Relaxed structures from a DFT study of a neutral Ca atom on In's site in clean InN(0001)-2×2 with In adatoms

They can include metastable forms and reference structures, such as a clean host or a free molecule. Learned potentials proposed many of the starting structures, and made any amorphous part.

A slab (B3CaF9H9In62N60, net moment 2 μB), relaxed in r2SCAN+rVV10 with the first 45 atoms held:
144
Lattice="12.2549 0 0 -6.1275 10.6131 0 0 0 30" pbc="T T F"
F 0.753 0.077 6
F 2.754 1.078 6
F 8.748 2.382 6
F 6.88 3.615 6
F 8.882 4.616 6
F 2.62 5.92 6
F 0.753 7.153 6
F 2.754 8.154 6
F -3.507 9.457 6
B 2.042 0 6.457
B 8.17 3.538 6.457
B 2.042 7.075 6.457
H 8.17 0 6.987
H -1.021 1.769 6.987
H 5.106 1.769 6.987
H 2.042 3.538 6.987
H -1.021 5.307 6.987
H 5.106 5.307 6.987
H -4.085 7.075 6.987
H -1.021 8.844 6.987
H 5.106 8.844 6.987
N 2.042 0 7.997
N 8.17 0 7.997
N -1.021 1.769 7.997
N 5.106 1.769 7.997
N 2.042 3.538 7.997
N 8.17 3.538 7.997
N -1.021 5.307 7.997
N 5.106 5.307 7.997
N -4.085 7.075 7.997
N 2.042 7.075 7.997
N -1.021 8.844 7.997
N 5.106 8.844 7.997
In 4.085 0 8.685
In 10.213 0 8.685
In 1.021 1.769 8.685
In 7.149 1.769 8.685
In -2.042 3.538 8.685
In 4.085 3.538 8.685
In 1.021 5.307 8.685
In 7.149 5.307 8.685
In -2.043 7.075 8.685
In 4.085 7.075 8.685
In -5.106 8.844 8.685
In 1.021 8.844 8.685
N 4.095 0.001 10.846
N 10.206 0.002 10.835
N 1.022 1.776 10.846
N 7.142 1.761 10.846
N -2.04 3.535 10.846
N 4.086 3.537 10.835
N 1.023 5.293 10.847
N 7.141 5.31 10.845
N -2.041 7.083 10.836
N 4.096 7.068 10.847
N -5.105 8.84 10.847
N 1.014 8.856 10.845
In 2.049 0.004 11.537
In -1.016 1.769 11.545
In 8.163 3.535 11.536
In -1.021 5.306 11.535
In 2.04 7.08 11.519
In 8.167 7.07 11.545
In 5.106 8.844 11.535
In 8.162 0.002 11.562
In 5.106 1.768 11.554
In 2.048 3.533 11.564
In 5.108 5.299 11.564
In -1.02 8.852 11.564
N 2.055 0.008 13.712
N 8.159 0.007 13.726
N -1.013 1.768 13.702
N 5.104 1.771 13.708
N 2.057 3.531 13.729
N 8.157 3.532 13.709
N -1.022 5.308 13.687
N 5.108 5.291 13.729
N 2.038 7.086 13.685
N 8.167 7.066 13.702
N 5.105 8.847 13.687
N -1.019 8.858 13.729
In 4.093 0.02 14.432
In 10.213 0 14.378
In 1.02 1.767 14.419
In 7.128 1.772 14.429
In 4.097 3.519 14.441
In 10.21 3.539 14.37
In 1.021 5.312 14.369
In 7.154 5.305 14.425
In -2.043 7.073 14.377
In 4.082 7.078 14.369
In -5.107 8.844 14.368
In 1.026 8.841 14.424
N -2.042 3.542 16.524
N 1.015 5.312 16.524
N -2.042 7.069 16.529
N 4.085 7.082 16.524
N 7.141 8.84 16.522
N 4.087 10.61 16.53
N 4.105 0.035 16.613
N 1.009 1.768 16.608
N 7.104 1.77 16.604
N 4.105 3.503 16.619
N 7.158 5.311 16.614
N 1.03 8.837 16.612
In 8.192 0.026 17.233
In 11.186 1.771 17.235
In 8.195 3.511 17.238
In 2.041 3.57 17.218
In -1.022 5.305 17.248
In 5.081 5.324 17.223
In 2.067 7.037 17.243
In -4.062 7.115 17.241
In -1.046 8.829 17.221
In 5.105 8.845 17.248
In -4.086 10.58 17.219
In 5.111 1.768 17.459
N 8.214 0.017 19.407
N 11.177 1.771 19.419
N 8.216 3.521 19.413
N 2.01 3.583 19.401
N -1.02 5.309 19.356
N 5.089 5.352 19.407
N 2.074 7.031 19.426
N -4.055 7.122 19.424
N -1.038 8.8 19.405
N 5.105 8.842 19.356
N -4.12 10.568 19.402
N 5.095 1.77 19.729
In 0.994 1.769 19.771
In 7.171 5.316 19.773
In 1.042 8.836 19.774
In 4 3.682 20.204
In -2.128 10.472 20.193
In -2.02 3.552 20.271
In 1 5.328 20.275
In -2.043 7.049 20.284
In 4.087 7.101 20.284
In 7.126 8.821 20.284
In 4.105 10.602 20.258
In 7.346 1.767 20.359
Ca 5.085 1.766 22.214
In -1.013 5.297 22.264
In 5.099 8.868 22.264

A slab (B3CaF9H9In62N60), relaxed in r2SCAN+rVV10 with the first 45 atoms held:
144
Lattice="12.2549 0 0 -6.1275 10.6131 0 0 0 30" pbc="T T F"
F 0.753 0.077 6
F 2.754 1.078 6
F 8.748 2.382 6
F 6.88 3.615 6
F 8.882 4.616 6
F 2.62 5.92 6
F 0.753 7.153 6
F 2.754 8.154 6
F -3.507 9.457 6
B 2.042 0 6.457
B 8.17 3.538 6.457
B 2.042 7.075 6.457
H 8.17 0 6.987
H -1.021 1.769 6.987
H 5.106 1.769 6.987
H 2.042 3.538 6.987
H -1.021 5.307 6.987
H 5.106 5.307 6.987
H -4.085 7.075 6.987
H -1.021 8.844 6.987
H 5.106 8.844 6.987
N 2.042 0 7.997
N 8.17 0 7.997
N -1.021 1.769 7.997
N 5.106 1.769 7.997
N 2.042 3.538 7.997
N 8.17 3.538 7.997
N -1.021 5.307 7.997
N 5.106 5.307 7.997
N -4.085 7.075 7.997
N 2.042 7.075 7.997
N -1.021 8.844 7.997
N 5.106 8.844 7.997
In 4.085 0 8.685
In 10.213 0 8.685
In 1.021 1.769 8.685
In 7.149 1.769 8.685
In -2.042 3.538 8.685
In 4.085 3.538 8.685
In 1.021 5.307 8.685
In 7.149 5.307 8.685
In -2.043 7.075 8.685
In 4.085 7.075 8.685
In -5.106 8.844 8.685
In 1.021 8.844 8.685
N 4.094 0.001 10.847
N 10.209 0.002 10.835
N 1.018 1.778 10.843
N 7.143 1.762 10.847
N -2.037 3.536 10.846
N 4.085 3.538 10.835
N 1.023 5.295 10.846
N 7.142 5.313 10.843
N -2.042 7.079 10.835
N 4.094 7.069 10.846
N 7.148 8.839 10.846
N 1.017 8.852 10.844
In 2.043 0.005 11.532
In 8.166 3.54 11.532
In -1.019 5.306 11.541
In 2.042 7.077 11.528
In 5.106 8.842 11.541
In 8.165 0 11.556
In -1.017 1.77 11.551
In 5.106 1.77 11.556
In 2.045 3.533 11.562
In 5.108 5.302 11.562
In 8.167 7.071 11.551
In -1.018 8.849 11.556
N 2.042 0.011 13.701
N 8.163 -0.001 13.716
N -1.015 1.768 13.708
N 5.104 1.773 13.713
N 2.051 3.528 13.722
N 8.162 3.544 13.702
N -1.018 5.308 13.693
N 5.11 5.295 13.722
N 2.04 7.081 13.696
N 8.167 7.07 13.708
N 5.104 8.843 13.693
N -1.016 8.85 13.716
In 4.083 0.007 14.404
In 1.019 1.769 14.433
In 7.144 1.774 14.404
In -2.044 3.542 14.377
In 4.089 3.531 14.436
In 1.024 5.305 14.386
In 7.15 5.309 14.433
In -2.04 7.073 14.383
In 4.085 7.073 14.386
In -5.108 8.848 14.378
In 1.024 8.841 14.423
In 4.086 10.61 14.385
N -2.042 3.548 16.533
N 1.021 5.298 16.541
N -2.034 7.07 16.534
N 4.092 7.072 16.539
N 7.14 8.849 16.533
N 4.084 10.604 16.536
N 4.084 0.008 16.57
N 1.003 1.769 16.619
N 7.141 1.774 16.571
N 4.094 3.522 16.604
N 7.157 5.322 16.618
N 1.025 8.838 16.611
In 8.19 0.02 17.239
In 11.176 1.77 17.244
In 8.194 3.527 17.24
In 2.066 7.036 17.238
In -4.056 7.126 17.242
In -1.049 8.835 17.238
In -4.087 10.587 17.241
In 5.114 1.755 17.326
In 2.045 3.56 17.28
In -1.017 5.307 17.259
In 5.085 5.316 17.281
In 5.104 8.841 17.26
N 8.192 0.022 19.43
N 11.126 1.769 19.429
N 8.203 3.558 19.436
N -1.029 5.32 19.367
N 2.071 7.027 19.422
N -4.028 7.169 19.426
N -1.05 8.831 19.427
N 5.099 8.861 19.368
N -4.116 10.592 19.436
N 5.143 1.704 19.488
N 1.996 3.543 19.45
N 5.124 5.351 19.452
In 0.94 1.774 19.784
In 7.183 5.382 19.781
In 1.034 8.821 19.788
In 7.207 1.813 20.165
In 1.004 5.3 20.242
In 4.101 7.089 20.248
In -2.106 10.579 20.159
In -2.033 3.563 20.298
Ca 4.076 3.553 20.346
In -2.031 7.075 20.294
In 7.124 8.845 20.3
In 4.075 10.606 20.287
In 5.678 0.774 22.35
In -0.978 5.327 22.261
In 5.073 8.844 22.263

A slab (B3CaF9H9In62N60, net moment 2 μB), relaxed in r2SCAN+rVV10 with the first 45 atoms held:
144
Lattice="12.2549 0 0 -6.1275 10.6131 0 0 0 30" pbc="T T F"
F 0.753 0.077 6
F 2.754 1.078 6
F 8.748 2.382 6
F 6.88 3.615 6
F 8.882 4.616 6
F 2.62 5.92 6
F 0.753 7.153 6
F 2.754 8.154 6
F -3.507 9.457 6
B 2.042 0 6.457
B 8.17 3.538 6.457
B 2.042 7.075 6.457
H 8.17 0 6.987
H -1.021 1.769 6.987
H 5.106 1.769 6.987
H 2.042 3.538 6.987
H -1.021 5.307 6.987
H 5.106 5.307 6.987
H -4.085 7.075 6.987
H -1.021 8.844 6.987
H 5.106 8.844 6.987
N 2.042 0 7.997
N 8.17 0 7.997
N -1.021 1.769 7.997
N 5.106 1.769 7.997
N 2.042 3.538 7.997
N 8.17 3.538 7.997
N -1.021 5.307 7.997
N 5.106 5.307 7.997
N -4.085 7.075 7.997
N 2.042 7.075 7.997
N -1.021 8.844 7.997
N 5.106 8.844 7.997
In 4.085 0 8.685
In 10.213 0 8.685
In 1.021 1.769 8.685
In 7.149 1.769 8.685
In -2.042 3.538 8.685
In 4.085 3.538 8.685
In 1.021 5.307 8.685
In 7.149 5.307 8.685
In -2.043 7.075 8.685
In 4.085 7.075 8.685
In -5.106 8.844 8.685
In 1.021 8.844 8.685
N 4.095 -0.001 10.846
N 1.017 1.776 10.842
N -2.035 3.537 10.844
N 4.087 3.538 10.834
N 1.019 5.3 10.844
N 7.144 5.315 10.844
N -2.044 7.079 10.838
N 7.145 8.835 10.846
N 1.016 8.852 10.843
N 4.083 10.612 10.834
N 7.145 1.76 10.85
N 4.094 7.074 10.851
In 2.042 0.001 11.526
In -1.02 1.768 11.548
In 2.043 3.537 11.549
In 8.169 3.541 11.528
In -1.02 5.306 11.545
In 2.039 7.078 11.529
In 5.105 1.768 11.555
In 5.11 5.304 11.559
In 8.166 7.074 11.558
In -1.018 8.847 11.559
In 5.108 8.845 11.554
In 2.042 10.608 11.558
N 2.039 0.004 13.691
N -1.019 1.767 13.7
N 5.1 1.771 13.714
N 2.045 3.536 13.702
N 8.169 3.547 13.697
N -1.019 5.307 13.699
N 5.112 5.298 13.721
N 2.034 7.082 13.698
N 8.165 7.073 13.72
N -1.014 8.847 13.72
N 5.107 8.851 13.714
N 2.045 10.603 13.719
In 4.073 0 14.4
In 10.217 0.009 14.411
In 1.021 1.771 14.406
In 7.152 1.772 14.375
In -2.039 3.536 14.389
In 4.075 3.536 14.415
In 1.023 5.303 14.392
In 7.152 5.303 14.429
In -2.039 7.072 14.388
In 4.079 7.075 14.374
In 1.023 8.84 14.436
In -5.102 8.855 14.402
N 7.155 1.768 16.536
N -2.033 3.535 16.542
N 1.021 5.297 16.546
N -2.038 7.071 16.544
N 4.08 7.069 16.535
N 4.068 0 16.566
N 10.22 0.013 16.575
N 1.016 1.779 16.562
N 4.071 3.532 16.583
N 7.155 5.305 16.624
N 1.02 8.839 16.631
N -5.104 8.859 16.57
In 8.182 0.029 17.246
In 5.121 1.761 17.221
In 8.203 3.502 17.246
In 5.078 5.312 17.236
In -4.059 7.106 17.239
In -1.061 8.838 17.249
In 5.095 8.834 17.219
In 2.025 0.03 17.292
In -1.01 1.789 17.303
In 2.018 3.537 17.306
In -1.018 5.303 17.255
In 2.058 7.03 17.256
N 5.15 1.753 19.372
N 11.196 1.8 19.444
N 8.181 3.504 19.431
N -1.023 5.323 19.362
N 5.093 5.317 19.447
N -4.055 7.104 19.446
N 2.075 7.053 19.442
N 5.078 8.807 19.369
N 2.031 0.009 19.45
N 8.168 0.028 19.456
N 2.043 3.584 19.452
N -1.059 8.835 19.453
In 7.17 5.304 19.801
In 1.017 8.83 19.806
In 4.063 3.521 20.015
In 4.043 0 20.104
In 10.237 0.032 20.056
In -5.109 8.871 20.058
In -2.043 3.544 20.235
In 1.025 5.313 20.246
In 7.187 1.788 20.32
In 4.066 7.041 20.327
In -2.031 7.058 20.325
Ca 0.993 1.81 20.477
In 5.095 1.713 22.23
In -0.986 5.248 22.246
In 5.092 8.877 22.231

A slab (B3CaF9H9In62N60, net moment 2 μB), relaxed in r2SCAN+rVV10 with the first 45 atoms held:
144
Lattice="12.2549 0 0 -6.1275 10.6131 0 0 0 30" pbc="T T F"
F 0.753 0.077 6
F 2.754 1.078 6
F 8.748 2.382 6
F 6.88 3.615 6
F 8.882 4.616 6
F 2.62 5.92 6
F 0.753 7.153 6
F 2.754 8.154 6
F -3.507 9.457 6
B 2.042 0 6.457
B 8.17 3.538 6.457
B 2.042 7.075 6.457
H 8.17 0 6.987
H -1.021 1.769 6.987
H 5.106 1.769 6.987
H 2.042 3.538 6.987
H -1.021 5.307 6.987
H 5.106 5.307 6.987
H -4.085 7.075 6.987
H -1.021 8.844 6.987
H 5.106 8.844 6.987
N 2.042 0 7.997
N 8.17 0 7.997
N -1.021 1.769 7.997
N 5.106 1.769 7.997
N 2.042 3.538 7.997
N 8.17 3.538 7.997
N -1.021 5.307 7.997
N 5.106 5.307 7.997
N -4.085 7.075 7.997
N 2.042 7.075 7.997
N -1.021 8.844 7.997
N 5.106 8.844 7.997
In 4.085 0 8.685
In 10.213 0 8.685
In 1.021 1.769 8.685
In 7.149 1.769 8.685
In -2.042 3.538 8.685
In 4.085 3.538 8.685
In 1.021 5.307 8.685
In 7.149 5.307 8.685
In -2.043 7.075 8.685
In 4.085 7.075 8.685
In -5.106 8.844 8.685
In 1.021 8.844 8.685
N 4.095 0.001 10.849
N 10.212 0.004 10.834
N 1.015 1.778 10.839
N 7.143 1.762 10.848
N -2.033 3.535 10.847
N 4.084 3.537 10.837
N 1.019 5.299 10.846
N 7.145 5.317 10.841
N -2.045 7.076 10.835
N 4.091 7.074 10.845
N 7.148 8.834 10.844
N 1.018 8.851 10.841
In 2.038 0.004 11.525
In 8.167 3.541 11.528
In -1.021 5.306 11.549
In 2.04 7.078 11.532
In 5.107 8.844 11.542
In -1.016 1.769 11.559
In 5.106 1.769 11.569
In 2.039 3.533 11.555
In 5.11 5.307 11.552
In 8.169 7.073 11.56
In -1.017 8.843 11.552
In 2.04 10.611 11.553
N 2.024 0.01 13.686
N -1.012 1.767 13.719
N 5.103 1.771 13.73
N 2.03 3.528 13.71
N 8.168 3.552 13.693
N -1.022 5.308 13.705
N 5.117 5.312 13.706
N -4.084 7.073 13.723
N 2.039 7.081 13.703
N -1.009 8.831 13.707
N 5.107 8.848 13.692
N 2.046 10.602 13.707
In 1.025 1.765 14.444
In 7.164 1.771 14.403
In 10.21 3.537 14.382
In 4.075 3.553 14.411
In 1.022 5.307 14.389
In 7.148 5.305 14.428
In -2.039 7.072 14.405
In 4.087 7.082 14.381
In 1.024 8.845 14.428
In -5.11 8.852 14.389
In -2.06 10.595 14.388
In 4.088 10.609 14.395
N 7.258 1.771 16.534
N -2.02 3.541 16.544
N 4.022 3.645 16.537
N 4.085 7.114 16.537
N 7.121 8.832 16.547
N -2.115 10.498 16.507
N 1.022 1.766 16.648
N 1.003 5.323 16.555
N 7.146 5.314 16.63
N -2.041 7.042 16.575
N 1.028 8.849 16.628
N 4.115 10.601 16.55
In 8.218 0.034 17.231
In 8.205 3.517 17.224
In 2.047 3.584 17.248
In -1.017 5.287 17.249
In 5.056 5.338 17.233
In -4.077 7.115 17.231
In 2.07 7.052 17.231
In -1.058 8.839 17.228
Ca 5.083 1.753 17.259
In 11.195 1.765 17.254
In 5.107 8.847 17.283
In -4.076 10.555 17.263
N 8.178 3.529 19.443
N -1.011 5.264 19.399
N 5.066 5.336 19.445
N -4.059 7.12 19.448
N 2.08 7.06 19.428
N -1.04 8.85 19.45
N 5.111 8.852 19.393
N 8.199 0.048 19.455
N 11.185 1.772 19.451
N 2.054 3.576 19.483
N -4.062 10.57 19.466
N 5.062 1.742 19.553
In 1.014 1.753 19.79
In 7.138 5.331 19.791
In 1.042 8.856 19.785
In 7.125 1.785 20.13
In -2.015 7.056 20.093
In 4.101 3.569 20.209
In 1.042 5.35 20.22
In 10.179 3.504 20.296
In 4.089 7.099 20.31
In 7.14 8.85 20.315
In 4.096 10.612 20.314
In -2.073 10.554 20.38
In -0.97 5.2 22.28
In 5.112 8.85 22.297
In 5.025 1.767 22.357

A slab (B3CaF9H9In62N60, net moment 2 μB), relaxed in r2SCAN+rVV10 with the first 45 atoms held:
144
Lattice="12.2549 0 0 -6.1275 10.6131 0 0 0 30" pbc="T T F"
F 0.753 0.077 6
F 2.754 1.078 6
F 8.748 2.382 6
F 6.88 3.615 6
F 8.882 4.616 6
F 2.62 5.92 6
F 0.753 7.153 6
F 2.754 8.154 6
F -3.507 9.457 6
B 2.042 0 6.457
B 8.17 3.538 6.457
B 2.042 7.075 6.457
H 8.17 0 6.987
H -1.021 1.769 6.987
H 5.106 1.769 6.987
H 2.042 3.538 6.987
H -1.021 5.307 6.987
H 5.106 5.307 6.987
H -4.085 7.075 6.987
H -1.021 8.844 6.987
H 5.106 8.844 6.987
N 2.042 0 7.997
N 8.17 0 7.997
N -1.021 1.769 7.997
N 5.106 1.769 7.997
N 2.042 3.538 7.997
N 8.17 3.538 7.997
N -1.021 5.307 7.997
N 5.106 5.307 7.997
N -4.085 7.075 7.997
N 2.042 7.075 7.997
N -1.021 8.844 7.997
N 5.106 8.844 7.997
In 4.085 0 8.685
In 10.213 0 8.685
In 1.021 1.769 8.685
In 7.149 1.769 8.685
In -2.042 3.538 8.685
In 4.085 3.538 8.685
In 1.021 5.307 8.685
In 7.149 5.307 8.685
In -2.043 7.075 8.685
In 4.085 7.075 8.685
In -5.106 8.844 8.685
In 1.021 8.844 8.685
N 10.212 0.001 10.834
N 1.02 1.781 10.844
N 7.147 1.762 10.846
N -2.036 3.536 10.845
N 4.08 3.539 10.838
N 1.021 5.295 10.848
N 7.144 5.314 10.842
N -2.043 7.078 10.835
N 4.093 7.073 10.844
N 7.146 8.836 10.844
N 1.016 8.852 10.842
N -2.034 10.61 10.845
In 2.04 0.004 11.527
In 5.106 1.769 11.546
In 8.168 3.541 11.531
In -1.02 5.306 11.545
In 2.041 7.078 11.529
In 5.106 8.843 11.545
In -1.016 1.769 11.553
In 2.041 3.535 11.581
In 5.11 5.307 11.555
In 8.168 7.072 11.553
In -1.017 8.845 11.557
In 2.04 10.61 11.553
N 2.038 0.002 13.69
N -1.018 1.765 13.707
N 5.109 1.764 13.697
N 2.042 3.533 13.747
N 8.165 3.546 13.702
N -1.03 5.309 13.697
N 5.118 5.311 13.711
N 2.041 7.09 13.693
N 8.168 7.07 13.711
N -1.013 8.842 13.719
N 5.105 8.845 13.698
N 2.041 10.607 13.711
In 4.077 0.003 14.383
In 7.15 1.77 14.385
In -2.041 3.535 14.383
In 4.104 3.536 14.417
In 1.011 5.326 14.407
In 7.151 5.308 14.43
In -2.044 7.074 14.394
In 4.083 7.077 14.386
In -5.108 8.847 14.384
In 1.026 8.845 14.43
In 4.087 10.61 14.393
In 1.015 1.753 14.452
N 4.077 0.001 16.547
N 7.173 1.763 16.55
N -2.039 3.532 16.548
N 4.207 3.531 16.547
N 0.954 5.41 16.538
N 7.133 8.821 16.541
N 4.072 10.587 16.547
N 0.966 1.671 16.607
N 7.175 5.32 16.626
N -2.061 7.093 16.557
N 4.085 7.077 16.551
N 1.021 8.874 16.626
In 11.195 1.74 17.243
In 5.13 1.756 17.228
In 8.192 3.515 17.234
In -1.042 5.32 17.227
In 5.097 5.312 17.233
In 2.051 7.069 17.234
In -1.052 8.853 17.232
In -4.09 10.564 17.245
In 8.198 0.033 17.254
Ca 2.055 3.563 17.277
In -4.073 7.116 17.254
In 5.105 8.84 17.265
N 5.11 1.731 19.389
N 11.182 1.741 19.442
N 8.2 3.525 19.436
N -1.054 5.289 19.389
N 5.097 8.826 19.378
N -1.047 8.864 19.434
N -4.083 10.553 19.444
N 8.192 0.048 19.454
N 5.076 5.309 19.457
N -4.055 7.119 19.454
N 2.06 7.051 19.458
N 2.04 3.535 19.707
In 7.159 5.323 19.806
In 1.03 8.863 19.805
In 0.995 1.723 19.859
In 4.123 3.512 20.142
In 0.981 5.327 20.142
In 7.168 1.8 20.215
In -2.025 7.107 20.209
In 10.219 3.487 20.265
In 4.087 7.078 20.316
In 7.125 8.829 20.301
In -2.089 10.593 20.267
In 4.085 10.586 20.298
In 5.201 1.611 22.285
In -1.21 5.311 22.283
In 5.109 8.852 22.289

A slab (B3CaF9H9In62N60, net moment 2 μB), relaxed in r2SCAN+rVV10 with the first 45 atoms held:
144
Lattice="12.2549 0 0 -6.1275 10.6131 0 0 0 30" pbc="T T F"
F 0.753 0.077 6
F 2.754 1.078 6
F 8.748 2.382 6
F 6.88 3.615 6
F 8.882 4.616 6
F 2.62 5.92 6
F 0.753 7.153 6
F 2.754 8.154 6
F -3.507 9.457 6
B 2.042 0 6.457
B 8.17 3.538 6.457
B 2.042 7.075 6.457
H 8.17 0 6.987
H -1.021 1.769 6.987
H 5.106 1.769 6.987
H 2.042 3.538 6.987
H -1.021 5.307 6.987
H 5.106 5.307 6.987
H -4.085 7.075 6.987
H -1.021 8.844 6.987
H 5.106 8.844 6.987
N 2.042 0 7.997
N 8.17 0 7.997
N -1.021 1.769 7.997
N 5.106 1.769 7.997
N 2.042 3.538 7.997
N 8.17 3.538 7.997
N -1.021 5.307 7.997
N 5.106 5.307 7.997
N -4.085 7.075 7.997
N 2.042 7.075 7.997
N -1.021 8.844 7.997
N 5.106 8.844 7.997
In 4.085 0 8.685
In 10.213 0 8.685
In 1.021 1.769 8.685
In 7.149 1.769 8.685
In -2.042 3.538 8.685
In 4.085 3.538 8.685
In 1.021 5.307 8.685
In 7.149 5.307 8.685
In -2.043 7.075 8.685
In 4.085 7.075 8.685
In -5.106 8.844 8.685
In 1.021 8.844 8.685
N 10.211 0.001 10.834
N 1.016 1.776 10.842
N 7.149 1.759 10.844
N -2.034 3.536 10.844
N 4.085 3.54 10.842
N 1.019 5.3 10.844
N 7.146 5.316 10.842
N -2.045 7.079 10.833
N 4.093 7.075 10.846
N 7.146 8.836 10.846
N 1.016 8.852 10.841
N -2.035 10.609 10.845
In 2.041 0.003 11.524
In -1.018 1.769 11.548
In 8.167 3.54 11.52
In -1.021 5.307 11.537
In 2.041 7.078 11.522
In 5.107 8.844 11.544
In 5.108 1.766 11.571
In 2.039 3.536 11.581
In 5.111 5.308 11.583
In 8.167 7.074 11.551
In -1.016 8.845 11.55
In 2.039 10.609 11.551
N 2.036 0.002 13.7
N 5.149 1.695 13.702
N 11.212 1.763 13.709
N 1.955 3.535 13.717
N 8.169 3.543 13.693
N -1.049 5.316 13.69
N 5.156 5.378 13.72
N -4.07 7.093 13.713
N 2.034 7.088 13.696
N -1.003 8.818 13.71
N 5.113 8.872 13.703
N 2.056 10.584 13.712
In 10.209 0.001 14.391
In 1 1.769 14.388
In 7.161 1.752 14.353
In -2.047 3.545 14.373
In 0.996 5.314 14.353
In 7.165 5.322 14.391
In -2.039 7.075 14.389
In 4.088 7.095 14.35
In -5.107 8.849 14.386
In 1.023 8.84 14.431
In -2.032 10.593 14.353
Ca 4.087 3.531 14.548
N 7.178 1.761 16.531
N -2.042 3.551 16.54
N 0.989 5.34 16.528
N 4.069 7.107 16.529
N -2.05 10.585 16.53
N 10.208 0.005 16.56
N 1.001 1.756 16.597
N 7.185 5.312 16.601
N -2.04 7.076 16.551
N 1.019 8.845 16.639
N 7.139 8.849 16.571
N 4.087 3.536 17.014
In 5.167 1.665 17.241
In 11.189 1.782 17.234
In 8.191 3.506 17.247
In 1.943 3.579 17.222
In 5.135 5.405 17.218
In -4.054 7.107 17.238
In 5.091 8.857 17.24
In -4.066 10.603 17.233
In 8.19 0.021 17.261
In -1.038 5.315 17.274
In 2.055 7.043 17.262
In -1.057 8.83 17.267
N 5.157 1.678 19.41
N 11.193 1.793 19.429
N 8.194 3.492 19.443
N -1.027 5.321 19.384
N -4.056 7.119 19.449
N 5.067 8.839 19.391
N -4.063 10.605 19.447
N 8.191 0.031 19.47
In 4.103 3.511 19.493
N 1.98 3.583 19.459
N 5.136 5.371 19.454
N 2.073 7.03 19.459
N -1.064 8.847 19.458
In 1 1.772 19.843
In 7.202 5.301 19.842
In 1.018 8.831 19.81
In 7.119 8.857 20.083
In 10.226 0.037 20.204
In 7.178 1.777 20.333
In -2.037 3.558 20.286
In 0.996 5.328 20.339
In 4.074 7.045 20.325
In -2.031 7.081 20.312
In -2.055 10.585 20.343
In -1.056 5.305 22.295
In 5.001 8.876 22.289
In 5.143 1.714 22.371

A slab (B3CaF9H9In62N60, net moment 2 μB), relaxed in r2SCAN+rVV10 with the first 45 atoms held:
144
Lattice="12.2549 0 0 -6.1275 10.6131 0 0 0 30" pbc="T T F"
F 0.753 0.077 6
F 2.754 1.078 6
F 8.748 2.382 6
F 6.88 3.615 6
F 8.882 4.616 6
F 2.62 5.92 6
F 0.753 7.153 6
F 2.754 8.154 6
F -3.507 9.457 6
B 2.042 0 6.457
B 8.17 3.538 6.457
B 2.042 7.075 6.457
H 8.17 0 6.987
H -1.021 1.769 6.987
H 5.106 1.769 6.987
H 2.042 3.538 6.987
H -1.021 5.307 6.987
H 5.106 5.307 6.987
H -4.085 7.075 6.987
H -1.021 8.844 6.987
H 5.106 8.844 6.987
N 2.042 0 7.997
N 8.17 0 7.997
N -1.021 1.769 7.997
N 5.106 1.769 7.997
N 2.042 3.538 7.997
N 8.17 3.538 7.997
N -1.021 5.307 7.997
N 5.106 5.307 7.997
N -4.085 7.075 7.997
N 2.042 7.075 7.997
N -1.021 8.844 7.997
N 5.106 8.844 7.997
In 4.085 0 8.685
In 10.213 0 8.685
In 1.021 1.769 8.685
In 7.149 1.769 8.685
In -2.042 3.538 8.685
In 4.085 3.538 8.685
In 1.021 5.307 8.685
In 7.149 5.307 8.685
In -2.043 7.075 8.685
In 4.085 7.075 8.685
In -5.106 8.844 8.685
In 1.021 8.844 8.685
N 10.208 0 10.831
N 1.017 1.777 10.844
N 7.147 1.762 10.848
N -2.036 3.54 10.844
N 4.087 3.539 10.833
N 1.017 5.301 10.844
N 7.144 5.315 10.844
N -2.043 7.078 10.837
N 4.092 7.072 10.847
N 7.145 8.832 10.841
N 1.016 8.853 10.843
N -2.029 10.611 10.844
In 2.042 0 11.545
In 5.105 1.769 11.546
In 8.169 3.541 11.526
In -1.02 5.305 11.546
In 2.04 7.078 11.524
In 5.108 8.846 11.539
In -1.02 1.769 11.572
In 2.041 3.536 11.576
In 5.108 5.305 11.551
In 8.169 7.075 11.553
In -1.018 8.845 11.554
In 2.041 10.611 11.552
N 5.105 1.771 13.71
N 11.157 1.766 13.7
N 8.142 3.549 13.7
N 2.082 3.601 13.707
N -1.022 5.31 13.71
N 5.125 5.321 13.715
N 2.045 7.105 13.696
N 8.178 7.051 13.717
N -0.999 8.824 13.719
N 5.105 8.848 13.697
N -4.049 10.548 13.681
N 2.018 10.604 13.716
In 10.199 0.004 14.37
In 7.144 1.771 14.379
In 10.195 3.53 14.355
In 4.086 3.554 14.376
In 1.038 5.321 14.359
In 7.149 5.308 14.414
In -2.039 7.071 14.394
In 4.086 7.086 14.37
In -5.096 8.84 14.359
In 1.025 8.843 14.421
In -2.047 10.596 14.354
Ca 1.02 1.763 14.577
N 10.203 3.546 16.535
N 1.022 5.323 16.541
N 4.089 7.089 16.538
N 7.136 8.838 16.534
N -2.036 10.606 16.533
N 4.08 10.6 16.544
N 7.141 1.772 16.561
N 4.096 3.54 16.561
N 7.145 5.318 16.615
N -2.037 7.069 16.577
N 1.027 8.849 16.625
N 1.017 1.769 17.061
In 8.19 0.028 17.239
In 5.092 1.757 17.23
In 8.178 3.529 17.22
In -1.01 5.287 17.229
In 5.077 5.327 17.228
In -4.08 7.109 17.229
In 2.07 7.059 17.238
In -1.039 8.851 17.232
In 11.121 1.766 17.293
In 2.084 3.626 17.283
In 5.108 8.85 17.27
In -4.035 10.516 17.295
N 5.073 1.736 19.384
N 8.173 3.542 19.425
N -0.993 5.262 19.382
N 5.072 5.331 19.431
N -4.067 7.122 19.444
N 2.077 7.065 19.429
N -1.039 8.847 19.447
N 5.111 8.86 19.384
N 8.19 0.05 19.451
In 1.01 1.758 19.54
N 11.134 1.773 19.493
N 2.082 3.613 19.51
N -4.044 10.532 19.485
In 7.138 5.339 19.811
In 1.042 8.856 19.805
In 7.131 1.799 20.115
In -2.018 7.045 20.061
In 4.121 3.547 20.157
In 10.172 3.527 20.283
In 1.051 5.357 20.263
In 4.089 7.095 20.296
In 7.133 8.85 20.33
In -2.068 10.568 20.339
In 4.087 10.605 20.33
In 5.126 1.725 22.279
In -0.973 5.217 22.28
In 5.091 8.817 22.295
